Simulation summary

Q: What does DFT-PBE give for a neutral Al vacancy (next to 1 As and 3 Sb) in Al3PAsSb (P3m1) (24-atom cell, from the pure elements) (remark: doubtful)?
A: The formation energy is 1.9 eV.